Relaxed structures from a DFT study of an In vacancy near the interface of HfO2 on In-terminated InAs(001)

They can include metastable forms and reference structures, such as a clean host or a free molecule. Learned potentials proposed many of the starting structures, and made any amorphous part.

A periodic cell (As40H2Hf42In47O95, charge +1), relaxed in HSE06:
226
Lattice="12.2171 0 0 0 12.2171 0 -0.5656 0.4822 28.2393" pbc="T T T"
In 5.741 9.605 0.046
H 4.563 5.405 0.102
In 4.165 0.802 0.253
In 5.867 3.787 0.299
In 11.793 3.113 0.385
In 8.723 6.998 0.46
In 9.292 12.03 0.486
In 3.078 6.372 0.773
As 10.736 8.127 1.623
As 1.258 4.722 1.765
As 7.526 5.065 1.838
As 7.399 10.827 1.805
As 10.654 1.469 1.991
As 4.381 8.263 1.966
As 4.926 2.034 2.313
In 11.915 6.392 3.215
In 9.013 3.244 3.304
In 9.077 9.29 3.295
In 2.818 3.251 3.368
In 5.884 6.529 3.399
In 2.571 9.768 3.372
In 0.339 11.943 3.378
In 6.131 0.116 3.58
As 10.529 4.791 4.817
As 4.369 4.865 4.822
As 1.322 7.851 4.777
As 10.547 10.896 4.829
As 1.359 1.688 4.88
As 7.511 7.905 4.917
As 7.587 1.774 4.978
As 4.42 10.902 4.954
In 5.913 3.317 6.348
In 9.112 0.203 6.437
In 2.934 0.262 6.44
In 12.057 3.266 6.358
In 8.995 6.293 6.372
In 2.851 6.373 6.356
In 12.016 9.32 6.357
In 5.963 9.377 6.454
As 10.608 1.73 7.944
As 4.42 1.806 7.943
As 1.335 4.832 7.908
As 7.436 4.814 7.901
As 4.406 7.834 7.92
As 10.519 7.801 7.916
As 1.393 10.842 7.865
As 7.534 10.893 7.955
In 9.014 3.282 9.345
In 5.924 0.199 9.392
In 2.853 3.311 9.443
In 2.89 9.344 9.448
In -0.122 12.326 9.404
In -0.181 6.336 9.484
In 5.905 6.316 9.454
In 9.019 9.291 9.479
As 7.487 1.751 10.819
As 1.322 1.71 10.907
As 10.442 4.821 10.959
As 4.334 4.86 11.011
As 7.442 7.793 11.027
As 1.361 7.857 11.039
As 10.677 10.722 10.973
As 4.455 10.842 10.952
In 8.994 12.298 12.159
In 6.005 3.322 12.312
In 11.947 3.213 12.37
In 2.852 12.369 12.359
In 8.948 6.292 12.593
In 2.809 6.355 12.629
In 5.958 9.34 12.567
In -0.006 9.352 12.746
As 4.509 1.687 13.66
As 10.259 1.696 13.735
As 7.704 10.848 13.88
As 1.247 4.621 14.008
As 7.36 4.699 14.123
As 10.581 7.678 14.17
As 4.318 7.954 14.172
As 1.532 11.056 14.217
In 5.985 12.359 15.11
In 3.072 3.162 15.198
In 11.842 0.401 15.285
In 8.544 2.734 15.47
In 11.523 5.554 15.5
In 5.597 6.078 15.472
In 9.344 9.521 15.579
In 3.235 9.713 15.919
O 11.054 10.788 16.028
O 10.102 4.13 16.12
O 3.927 4.883 16.051
O 5.151 10.815 16.221
O 6.681 1.681 16.439
O 2.701 1.724 16.589
O -0.162 1.95 16.803
H 8.279 9.284 16.918
O 9.396 1.713 17.186
O 1.572 9.252 17.294
O 5.62 6.308 17.64
O 10.933 8.309 17.623
O 11.785 5.351 17.692
O 8.431 6.503 17.662
Hf -0.292 10.065 17.703
Hf 10.71 3.208 17.81
O 4.124 9.042 17.796
Hf 1.453 1.685 18.014
Hf 3.87 5.27 18.045
Hf 5.674 10.349 18.162
Hf 5.841 1.801 18.254
O 4.694 3.345 18.317
O 0.789 11.924 18.3
O 2.277 3.893 18.541
Hf 10.232 6.687 18.501
O 7.534 11.363 18.502
O 4.912 12.275 18.496
O 10.118 10.878 18.614
O 2.289 6.514 18.686
Hf 9.069 0.474 18.768
Hf 7.077 6.785 18.986
O 6.899 8.858 18.993
Hf 2.574 8.661 19.054
O 0.099 3.083 19.214
O 9.74 4.551 19.152
O 7.545 1.995 19.264
Hf 0.773 5.143 19.416
O 2.599 1.28 19.674
O 10.021 2.082 19.651
O 0.465 9.581 19.661
Hf 8.633 9.933 19.704
O 2.904 10.564 19.75
O 9.011 7.753 19.866
O 4.342 5.108 20.032
O 11.739 6.805 19.991
O 7.239 5.049 20.091
Hf 3.474 3.209 20.21
O 4.313 7.901 20.185
O 5.343 10.449 20.235
Hf 8.467 3.463 20.308
Hf 1.203 11.467 20.338
O 5.039 1.884 20.438
Hf 4.228 12.11 20.445
O 11.729 12.504 20.607
O 8.975 11.823 20.72
O 2.129 4.857 20.98
Hf 11.51 2.361 21.106
O 1.814 7.813 21.118
Hf -0.082 8.371 21.244
O 10.207 9.506 21.232
Hf 3.444 6.477 21.399
O -0.291 4.507 21.458
O 6.872 7.283 21.46
Hf 5.605 8.883 21.473
O 7.653 9.749 21.702
O 1.189 2.478 21.847
O 2.615 12.123 21.805
O 5.764 12.34 21.924
O 9.702 3.239 22.002
O 6.97 3.258 22.027
Hf 8.864 7.942 22.02
Hf 10.526 11.506 22.047
O 8.877 5.843 22.077
O 0.385 10.408 22.152
O 3.678 2.869 22.291
Hf 6.906 5.282 22.279
O 4.996 5.54 22.468
Hf 5.488 1.96 22.594
O 11.103 1.163 22.705
O 10.848 7.409 22.676
O 4.245 7.975 22.77
Hf 1.411 4.407 22.868
Hf 10.555 5.09 22.852
Hf 2.291 1.378 23.173
O 5.531 10.077 23.209
Hf 7.097 11.388 23.159
O 2.736 5.808 23.306
O 8.979 12.228 23.42
O 0.112 5.565 23.906
Hf 9.737 1.952 23.961
O 8.586 8.048 23.979
O 10.79 10.598 23.981
O 4.035 0.991 24.092
O 6.659 1.087 24.113
O 11.025 3.489 24.199
Hf 0.668 10.522 24.247
O 6.808 5.344 24.332
O 1.001 12.57 24.349
O 1.782 3.06 24.352
Hf 4.608 6.097 24.381
Hf 4.261 9.153 24.54
O 0.331 8.553 24.631
O 9.815 5.717 24.716
O 2.696 10.483 24.709
Hf 10.539 7.81 24.839
O 8.339 3.031 24.958
O 5.789 7.793 25.03
O 7.699 10.554 24.961
O 3.276 7.506 25.245
O 4.142 4.518 25.419
O 10.594 0.93 25.463
Hf 9.572 11.212 25.564
Hf 11.555 4.76 25.77
Hf 7.467 8.598 25.754
Hf 8.172 4.903 25.897
Hf 1.362 7.235 25.88
Hf 3.841 12.06 25.87
Hf 6.909 1.848 26.004
O 9.641 9.171 26.017
O 4.997 10.352 26.027
Hf 0.314 1.063 26.218
Hf 2.577 3.606 26.171
O 11.539 6.778 26.236
O 0.008 11.047 26.186
O 1.404 5.229 26.287
O 2.382 1.356 26.477
O 8.093 6.786 26.64
O 8.177 0.543 26.682
O 5.186 1.132 26.683
O 0.145 3.023 26.79
O 6.817 3.703 26.978
O 9.984 4.42 27.04
O 1.638 8.006 27.555
O 10.121 11.273 27.645
O 6.915 8.932 27.672
O 3.572 3.348 27.832
O 3.561 11.542 27.853
As -0.36 10.933 27.975
O 0.121 12.63 28.114

A periodic cell (As40H2Hf42In47O95, net moment 1 μB), relaxed in HSE06:
226
Lattice="12.2171 0 0 0 12.2171 0 -0.5656 0.4822 28.2393" pbc="T T T"
In 5.74 9.651 0.034
H 4.516 5.238 0.097
In 5.748 3.509 0.288
In 3.324 0.651 0.38
In 11.781 3.137 0.352
In 8.676 6.982 0.432
As 0.263 10.789 0.643
In 9.203 12.099 0.619
In 3.101 6.258 0.748
As 10.683 8.111 1.629
As 7.393 5.009 1.74
As 1.232 4.699 1.788
As 4.47 8.138 1.893
As 7.353 10.793 1.868
As 10.409 1.722 1.981
As 4.662 1.827 2.236
In 12.082 12.077 3.125
In 11.88 6.372 3.203
In 8.846 3.408 3.329
In 9.013 9.23 3.321
In 2.745 9.57 3.334
In 2.756 3.222 3.415
In 5.874 6.442 3.383
In 6.042 0.098 3.571
As 1.237 1.558 4.772
As 4.317 4.838 4.841
As 10.487 4.804 4.841
As 1.286 7.832 4.771
As 10.453 10.864 4.848
As 7.494 1.792 4.945
As 7.457 7.836 4.938
As 4.399 10.859 4.989
In 12.01 3.189 6.299
In 11.999 9.329 6.339
In 2.831 0.207 6.389
In 9.016 0.203 6.413
In 5.848 3.293 6.37
In 2.795 6.346 6.366
In 8.969 6.283 6.413
In 5.937 9.334 6.475
As 10.543 1.708 7.925
As 4.329 1.76 7.91
As 1.272 4.777 7.881
As 7.39 4.792 7.915
As 4.358 7.804 7.931
As 10.501 7.812 7.918
As 1.346 10.823 7.888
As 7.489 10.878 7.965
In 5.863 0.186 9.378
In 2.809 3.291 9.432
In 8.978 3.267 9.353
In -0.179 12.323 9.402
In 5.87 6.301 9.469
In 12.005 6.313 9.469
In 2.86 9.326 9.461
In 8.997 9.292 9.488
As 7.441 1.731 10.812
As 1.283 1.699 10.905
As 4.296 4.837 11.009
As 10.415 4.809 10.96
As 1.329 7.834 11.039
As 7.415 7.789 11.029
As 10.644 10.72 10.987
As 4.424 10.83 10.96
In 8.953 12.292 12.172
In 5.975 3.311 12.316
In 11.928 3.211 12.381
In 2.827 12.37 12.363
In 2.79 6.346 12.636
In 8.928 6.289 12.595
In 5.946 9.343 12.582
In -0.019 9.352 12.749
As 4.483 1.683 13.673
As 10.241 1.69 13.734
As 7.692 10.839 13.908
As 1.237 4.616 14.018
As 7.336 4.7 14.119
As 10.573 7.674 14.162
As 4.304 7.948 14.177
As 1.525 11.051 14.218
In 5.972 12.364 15.128
In 3.071 3.175 15.226
In 11.839 0.407 15.29
In 8.544 2.757 15.471
In 11.527 5.574 15.516
In 5.591 6.086 15.496
In 9.367 9.506 15.609
In 3.237 9.709 15.94
O 11.083 10.77 16.005
O 10.11 4.146 16.113
O 3.924 4.894 16.075
O 5.131 10.822 16.231
O 6.666 1.693 16.439
O 2.708 1.734 16.609
O -0.155 1.946 16.805
H 8.268 9.256 16.91
O 9.401 1.742 17.161
O 1.591 9.249 17.3
O 10.942 8.307 17.61
O 11.794 5.363 17.698
O 5.633 6.316 17.652
O 8.439 6.516 17.675
Hf -0.274 10.068 17.705
Hf 10.72 3.221 17.811
O 4.137 9.036 17.808
Hf 1.457 1.676 18.034
Hf 3.88 5.284 18.08
Hf 5.677 10.357 18.178
Hf 5.838 1.808 18.265
O 4.706 3.362 18.337
O 0.808 11.918 18.299
Hf 10.242 6.697 18.519
O 10.127 10.865 18.544
O 7.54 11.367 18.451
O 4.918 12.282 18.511
O 2.292 3.917 18.569
Hf 9.075 0.472 18.732
O 2.299 6.534 18.698
Hf 7.091 6.803 19.006
O 6.916 8.872 18.981
O 9.746 4.56 19.148
Hf 2.591 8.669 19.081
O 0.113 3.094 19.201
O 7.554 1.997 19.251
Hf 0.784 5.162 19.435
O 10.033 2.089 19.63
O 2.624 1.297 19.676
O 0.479 9.583 19.664
Hf 8.655 9.938 19.686
O 2.918 10.578 19.76
O 9.017 7.754 19.881
O 11.748 6.828 20.001
O 4.359 5.127 20.061
O 7.256 5.063 20.107
Hf 3.482 3.218 20.241
O 4.328 7.926 20.215
O 5.362 10.461 20.249
Hf 8.471 3.461 20.302
Hf 1.209 11.459 20.368
O 5.054 1.89 20.453
Hf 4.246 12.123 20.47
O 9.023 11.808 20.612
O 11.757 12.534 20.581
O 2.143 4.906 20.997
Hf 11.535 2.377 21.096
O 1.823 7.835 21.138
O 10.221 9.52 21.212
Hf -0.077 8.4 21.273
O -0.279 4.53 21.442
Hf 3.463 6.508 21.435
O 6.879 7.307 21.478
Hf 5.63 8.919 21.518
O 7.678 9.768 21.704
O 1.238 2.516 21.811
O 2.624 12.137 21.809
O 6.987 3.27 22.04
O 9.716 3.26 21.973
Hf 8.872 7.984 22.046
Hf 10.519 11.54 22.03
O 5.768 12.339 21.965
O 8.872 5.881 22.107
O 0.366 10.424 22.159
O 3.713 2.9 22.304
Hf 6.913 5.294 22.291
O 5.01 5.585 22.507
Hf 5.507 1.955 22.625
O 11.168 1.192 22.699
O 10.851 7.438 22.694
Hf 10.566 5.127 22.844
O 4.241 8.019 22.798
Hf 1.416 4.439 22.87
O 8.931 12.39 23.123
Hf 2.303 1.402 23.174
O 2.753 5.819 23.346
O 5.583 10.076 23.267
Hf 7.143 11.429 23.262
Hf 9.722 1.965 23.887
O 0.116 5.6 23.901
O 8.606 8.102 24.018
O 10.708 10.674 23.975
O 4.056 1.028 24.074
O 11.032 3.516 24.145
O 6.703 1.091 24.152
O 1.787 3.087 24.332
Hf 0.612 10.568 24.312
O 0.984 12.614 24.313
O 6.808 5.355 24.351
Hf 4.63 6.132 24.429
Hf 4.237 9.198 24.565
O 9.808 5.722 24.716
O 0.291 8.578 24.681
O 2.67 10.505 24.737
Hf 10.531 7.815 24.899
O 8.373 3.049 24.965
O 7.866 10.633 25.002
O 5.796 7.831 25.06
O 3.278 7.534 25.272
O 10.546 0.992 25.442
O 4.171 4.57 25.525
Hf 11.545 4.734 25.75
Hf 7.472 8.692 25.749
Hf 8.165 4.92 25.908
Hf 1.352 7.227 25.882
Hf 9.839 11.207 25.854
Hf 3.919 12.151 25.922
O 5.033 10.382 26.046
Hf 7.025 1.818 26.05
O -0.181 11.165 26.096
Hf 0.283 0.973 26.191
Hf 2.582 3.609 26.152
O 9.695 9.168 26.151
O 1.387 5.209 26.269
O 11.538 6.748 26.254
O 2.357 1.333 26.38
O 5.278 1.168 26.609
O 8.087 6.825 26.616
O 8.261 0.481 26.787
O 0.082 2.989 26.779
O 6.833 3.669 27.006
O 9.968 4.45 27.036
O 1.647 7.925 27.581
O 6.938 8.98 27.683
O 3.327 3.223 27.904
O 3.565 11.584 27.864
O 10.335 11.583 28.006
O 0.582 0.553 28.233

A periodic cell (As40H2Hf42In47O95, net moment 1 μB), relaxed in HSE06:
226
Lattice="12.2171 0 0 0 12.2171 0 -0.5656 0.4822 28.2393" pbc="T T T"
In 5.712 9.657 0.028
H 4.567 5.278 0.079
O 1.261 0.289 0.227
In 11.792 3.054 0.326
In 5.763 3.521 0.261
In 3.364 0.703 0.434
In 8.53 6.921 0.405
As 11.779 9.586 0.469
In 9.17 12.062 0.598
In 3.118 6.249 0.733
As 1.284 4.647 1.748
As 7.432 4.944 1.784
As 10.474 7.994 1.806
As 4.448 8.152 1.893
As 7.315 10.808 1.871
As 10.662 1.462 1.985
As 4.733 1.893 2.25
In 0.619 11.724 2.314
In 12.072 6.315 3.232
In 9.006 3.253 3.288
In 5.895 6.455 3.385
In 2.779 9.621 3.367
In 2.784 3.2 3.472
In 8.988 9.47 3.495
In 6.063 0.147 3.576
As 1.187 1.486 4.644
As 10.706 11.086 4.649
As 10.533 4.805 4.788
As 4.347 4.862 4.841
As 1.317 7.899 4.785
As 7.479 7.858 4.928
As 7.567 1.782 4.956
As 4.409 10.918 4.997
In 12.088 3.167 6.233
In 9.138 0.155 6.343
In 2.793 0.29 6.349
In 11.943 9.432 6.279
In 5.897 3.31 6.353
In 9.007 6.289 6.385
In 2.833 6.373 6.369
In 5.946 9.352 6.47
As 1.293 4.792 7.849
As 10.583 1.726 7.886
As 4.358 1.777 7.881
As 7.428 4.81 7.898
As 4.379 7.831 7.938
As 10.53 7.838 7.877
As 1.363 10.844 7.856
As 7.533 10.9 7.919
In 5.894 0.199 9.346
In 9.013 3.268 9.329
In 2.837 3.309 9.408
In 12.025 6.331 9.441
In 2.863 9.359 9.45
In -0.154 12.343 9.379
In 5.898 6.312 9.46
In 9.009 9.299 9.46
As 7.461 1.746 10.793
As 1.305 1.718 10.89
As 10.432 4.827 10.94
As 4.445 10.852 10.943
As 4.314 4.853 10.997
As 1.341 7.849 11.025
As 7.434 7.804 11.022
As 10.655 10.737 10.963
In 8.965 12.304 12.162
In 5.986 3.316 12.307
In 11.939 3.223 12.367
In 2.84 12.384 12.355
In 8.939 6.295 12.59
In 2.8 6.36 12.628
In 5.951 9.355 12.573
In -0.02 9.362 12.734
As 4.491 1.695 13.675
As 10.245 1.706 13.73
As 7.697 10.855 13.9
As 1.24 4.627 14.013
As 7.338 4.706 14.119
As 10.577 7.682 14.163
As 4.308 7.961 14.177
As 1.522 11.063 14.21
In 5.973 12.37 15.133
In 3.066 3.179 15.228
In 11.835 0.419 15.294
In 8.54 2.757 15.479
In 11.523 5.571 15.519
In 5.583 6.088 15.499
In 9.363 9.518 15.605
In 3.224 9.722 15.943
O 11.07 10.792 16.023
O 10.101 4.148 16.121
O 3.916 4.898 16.081
O 5.13 10.828 16.234
O 6.658 1.695 16.453
O 2.684 1.739 16.608
O -0.171 1.956 16.814
H 8.254 9.277 16.899
O 9.385 1.743 17.181
O 1.57 9.265 17.31
O 10.922 8.325 17.619
O 11.78 5.369 17.704
O 5.617 6.322 17.656
O 8.428 6.522 17.677
Hf -0.291 10.086 17.723
Hf 10.704 3.228 17.826
O 4.116 9.054 17.815
Hf 1.44 1.686 18.042
Hf 3.864 5.286 18.088
Hf 5.663 10.365 18.184
Hf 5.828 1.811 18.281
O 4.69 3.362 18.344
O 0.786 11.931 18.316
Hf 10.23 6.709 18.521
O 7.523 11.382 18.486
O 4.897 12.286 18.519
O 2.274 3.921 18.575
O 10.107 10.882 18.58
O 2.285 6.539 18.707
Hf 9.06 0.486 18.763
Hf 7.077 6.806 19.007
O 6.904 8.88 18.982
Hf 2.57 8.678 19.087
O 0.096 3.095 19.218
O 9.734 4.569 19.16
O 7.54 2.006 19.273
Hf 0.765 5.165 19.446
O 10.017 2.1 19.645
O 2.602 1.304 19.688
O 0.456 9.594 19.68
Hf 8.632 9.95 19.706
O 2.89 10.585 19.776
O 8.999 7.761 19.883
O 11.735 6.839 20.004
O 4.343 5.129 20.068
O 7.239 5.067 20.107
O 4.31 7.927 20.215
Hf 3.465 3.219 20.251
Hf 8.463 3.471 20.325
O 5.334 10.459 20.254
Hf 1.185 11.471 20.393
O 5.034 1.889 20.459
Hf 4.217 12.124 20.477
O 11.718 12.532 20.594
O 8.99 11.825 20.671
O 2.128 4.906 21.004
Hf 11.515 2.373 21.117
O 1.806 7.841 21.141
O 10.198 9.522 21.227
Hf -0.09 8.409 21.285
O -0.293 4.536 21.443
Hf 3.443 6.514 21.437
O 6.857 7.308 21.474
Hf 5.604 8.919 21.523
O 7.656 9.767 21.712
O 1.206 2.511 21.844
O 2.597 12.15 21.828
O 9.714 3.25 21.992
O 6.953 3.276 22.038
Hf 8.851 7.969 22.036
O 5.758 12.337 21.955
O 8.853 5.864 22.101
Hf 10.51 11.527 22.058
O 0.342 10.442 22.18
O 3.689 2.9 22.308
Hf 6.886 5.294 22.291
O 4.987 5.6 22.518
Hf 5.476 1.955 22.623
O 11.174 1.169 22.731
O 10.83 7.429 22.684
Hf 10.546 5.107 22.843
O 4.206 8.041 22.794
Hf 1.401 4.443 22.876
Hf 2.255 1.393 23.227
Hf 7.125 11.43 23.234
O 5.569 10.082 23.28
O 8.963 12.348 23.27
O 2.733 5.833 23.351
O 0.095 5.609 23.904
Hf 9.809 1.925 24.006
O 8.576 8.069 24.003
O 10.706 10.621 23.995
O 4.031 1.019 24.078
O 6.668 1.078 24.14
O 11.059 3.511 24.156
O 1.81 3.113 24.332
O 6.793 5.329 24.352
Hf 4.591 6.117 24.445
Hf 0.589 10.59 24.377
O 0.972 12.617 24.423
Hf 4.216 9.198 24.57
O 9.797 5.709 24.715
O 0.289 8.575 24.683
O 2.65 10.496 24.763
Hf 10.53 7.799 24.865
O 8.379 3.024 24.954
O 5.773 7.812 25.046
O 7.815 10.598 25.001
O 3.261 7.534 25.293
O 4.134 4.567 25.548
O 10.581 0.962 25.578
Hf 7.454 8.654 25.729
Hf 11.548 4.742 25.758
Hf 9.738 11.18 25.786
Hf 8.161 4.896 25.886
Hf 1.334 7.245 25.903
Hf 3.905 12.156 25.939
Hf 6.999 1.817 26.025
O 9.655 9.116 26.105
O 5.008 10.373 26.06
Hf 2.535 3.599 26.179
O -0.205 11.12 26.188
O 1.374 5.232 26.286
O 11.519 6.758 26.257
Hf 0.321 0.896 26.433
O 2.368 1.333 26.395
O 5.265 1.174 26.617
O 8.046 6.788 26.616
O 8.243 0.499 26.765
O 0.122 2.995 26.753
O 6.825 3.666 26.99
O 9.973 4.421 27.033
O 1.613 7.943 27.614
O 6.891 8.949 27.673
O 3.325 3.252 27.924
O 3.572 11.61 27.891
O 9.941 11.082 27.953

A periodic cell (As40H2Hf42In47O95, charge -1), relaxed in HSE06:
226
Lattice="12.2171 0 0 0 12.2171 0 -0.5656 0.4822 28.2393" pbc="T T T"
In 5.955 9.325 0.113
In 11.872 2.825 0.234
In 5.901 3.501 0.322
In 2.817 5.932 0.32
O 0.589 0.761 0.358
In 8.961 6.951 0.376
In 9.041 11.923 0.516
As 4.434 1.614 1.457
As 4.408 7.69 1.614
As 7.563 5.056 1.733
As 10.129 1.694 1.77
As 1.152 4.506 1.754
As 0.481 9.717 1.752
As 7.241 10.748 1.917
As 10.82 8.06 2.023
In -0.042 0.14 2.386
In 2.983 3.066 3.098
In 5.768 0.29 3.234
In 2.721 9.005 3.221
In 8.781 3.289 3.346
In 5.916 6.355 3.328
In 12.06 6.109 3.371
In 8.985 9.424 3.483
As 1.295 1.485 4.466
As 4.264 10.751 4.637
As 4.348 4.718 4.735
As 10.652 11.035 4.69
As 7.36 1.653 4.86
As 10.426 4.677 4.853
As 1.309 7.629 4.948
As 7.455 7.8 4.883
In 12.046 3.016 6.149
In 2.744 12.269 6.171
In 5.82 3.198 6.327
In 5.832 9.339 6.289
In 11.934 9.33 6.259
In 8.988 12.317 6.288
In 2.877 6.134 6.412
In 8.93 6.224 6.4
As 4.247 1.621 7.777
As 10.515 1.627 7.822
As 1.248 4.614 7.833
As 1.323 10.762 7.824
As 7.426 10.804 7.847
As 7.357 4.712 7.881
As 4.378 7.761 7.864
As 10.485 7.765 7.86
In 8.989 3.204 9.299
In 5.83 12.348 9.293
In 12.006 12.269 9.341
In 2.794 3.155 9.39
In 12.002 6.236 9.397
In 5.873 6.264 9.439
In 8.947 9.239 9.42
In 2.852 9.269 9.402
As 7.423 1.67 10.746
As 1.251 1.614 10.89
As 4.273 4.773 10.943
As 10.403 4.763 10.924
As 10.592 10.683 10.933
As 4.409 10.783 10.913
As 1.308 7.785 10.982
As 7.397 7.754 11.015
In 8.89 12.227 12.176
In 5.966 3.26 12.271
In 11.907 3.157 12.361
In 2.824 12.312 12.358
In 8.909 6.246 12.585
In 2.778 6.306 12.594
In 5.95 9.348 12.581
In -0.042 9.327 12.705
As 4.49 1.637 13.664
As 10.213 1.642 13.723
As 1.233 4.568 13.986
As 7.726 10.753 13.953
As 7.325 4.643 14.097
As 10.584 7.626 14.15
As 4.274 7.938 14.15
As 1.5 11.02 14.22
In 6.013 12.33 15.126
In 3.091 3.163 15.211
In 11.827 0.422 15.328
In 5.571 6.065 15.448
In 8.549 2.707 15.505
In 11.533 5.522 15.512
In 9.532 9.354 15.819
In 3.237 9.703 15.982
O 10.092 4.128 16.126
O 3.918 4.885 16.073
O 11.113 10.805 16.094
O 5.136 10.818 16.25
O 6.686 1.68 16.448
O 2.714 1.762 16.62
O -0.144 1.998 16.802
H 8.188 9.367 16.885
O 9.426 1.717 17.212
O 1.576 9.296 17.359
O 5.639 6.343 17.599
O 8.49 6.568 17.641
O 10.895 8.391 17.575
O 11.803 5.388 17.695
Hf 10.718 3.245 17.849
Hf -0.237 10.16 17.821
O 4.126 9.073 17.858
Hf 1.463 1.749 18.052
Hf 3.881 5.317 18.084
Hf 5.676 10.371 18.212
Hf 5.866 1.819 18.296
O 0.795 11.989 18.32
O 4.737 3.384 18.357
Hf 10.295 6.744 18.536
O 4.925 12.298 18.532
O 2.31 3.943 18.588
O 10.117 10.901 18.647
O 7.543 11.423 18.572
O 2.319 6.563 18.68
Hf 9.095 0.516 18.838
Hf 7.106 6.825 18.934
O 6.944 8.899 18.957
O 0.114 3.124 19.221
O 9.753 4.629 19.156
Hf 2.558 8.72 19.152
O 7.572 2.053 19.284
Hf 0.789 5.208 19.47
O 2.612 1.346 19.698
O 10.025 2.17 19.654
O 0.491 9.668 19.754
Hf 8.636 9.99 19.77
O 2.903 10.642 19.815
O 9.012 7.783 19.872
O 7.216 5.101 20.048
O 11.796 6.881 19.986
O 4.381 5.192 20.06
Hf 3.534 3.248 20.239
Hf 8.486 3.541 20.341
O 4.335 7.989 20.278
O 5.357 10.461 20.281
Hf 1.222 11.589 20.436
O 5.078 1.888 20.45
Hf 4.257 12.139 20.504
O 11.686 0.37 20.57
O 9.02 11.857 20.771
O 2.189 4.945 21.022
O 1.866 7.868 21.061
Hf 11.511 2.384 21.151
O 10.233 9.525 21.294
O -0.268 4.546 21.412
Hf -0.028 8.473 21.447
Hf 3.476 6.589 21.462
O 6.81 7.304 21.513
Hf 5.627 8.967 21.611
O 7.67 9.744 21.722
O 1.198 2.528 21.891
O 2.657 12.256 21.854
O 6.941 3.289 22.016
O 9.746 3.266 21.983
O 8.779 5.779 22.035
Hf 8.824 7.893 21.969
O 5.785 12.32 21.99
Hf 10.573 11.529 22.128
O 0.386 10.669 22.163
O 3.721 2.901 22.277
Hf 6.8 5.287 22.254
O 10.729 7.302 22.533
Hf 5.498 1.942 22.634
O 4.883 5.53 22.579
O 11.228 1.163 22.788
Hf 1.392 4.437 22.827
Hf 10.509 5.12 22.813
O 4.292 8.027 22.902
Hf 2.301 1.48 23.291
Hf 7.207 11.444 23.343
O 2.579 6.069 23.418
O 5.654 10.09 23.395
O 0.495 8.469 23.487
O 9.111 12.26 23.491
O 0.128 5.665 23.795
O 8.698 8.118 23.968
O 6.691 1.077 24.128
O 11.216 3.525 24.133
O 10.871 10.356 24.053
O 4.063 1.117 24.162
Hf 9.976 1.918 24.202
O 1.931 3.271 24.339
O 6.809 5.408 24.314
Hf 0.814 10.57 24.381
Hf 4.702 6.184 24.489
O 2.902 10.646 24.486
O 9.75 5.525 24.644
Hf 10.675 8.303 24.576
O 1.213 12.62 24.593
Hf 4.329 9.267 24.74
Hf 1.388 7.146 24.89
O 8.407 2.961 24.973
O 7.765 10.572 25.1
O 5.879 7.872 25.184
O 4.187 4.554 25.389
O 3.34 7.574 25.392
Hf 11.555 4.879 25.714
O 1.055 9.061 25.731
O 10.767 1.058 25.751
Hf 8.234 4.854 25.848
O 11.637 7.015 25.75
Hf 7.671 8.602 25.753
Hf 6.89 1.795 26.027
Hf 9.807 11.272 26.042
Hf 3.632 12.287 25.985
O 9.72 9.134 26.132
O 1.378 5.498 26.165
O -0.255 11.19 26.225
Hf 2.555 3.804 26.273
O 2.535 1.787 26.533
O 4.656 10.382 26.458
O 8.237 0.587 26.684
Hf 0.574 0.947 26.688
O 5.255 0.942 26.714
O 0.318 3.207 26.695
O 8.17 6.717 26.66
O 6.79 3.649 26.954
O 10.053 4.46 27.007
O 2.07 11.649 27.188
In 0.855 9.95 27.589
O 7.157 8.909 27.722
O 3.413 4.748 27.935
H 1.404 7.891 27.887
O 9.843 11.145 27.955
